Simulation summary

According to HSE, ordered K0.5Na0.5NbO3 (P4/mmm, tetragonal) has a mixing energy relative to KNbO3 and NaNbO3 in the Pm-3m structure of 1.546 meV atom⁻¹.

According to r²SCAN, Tl substituting for Al (Tl_{Al}) (12-fold site) in ScMn4Al8 (C2/m, monoclinic) (1/16 substitution) has a unit-cell edge length a of 9.961 Å, a lattice constant b of 8.779 Å, a c-axis lattice parameter of 4.881 Å, an average bond length at the dopant site (12 nearest neighbors) of 2.793 Å and a relative change in volume per atom of 2.375 %.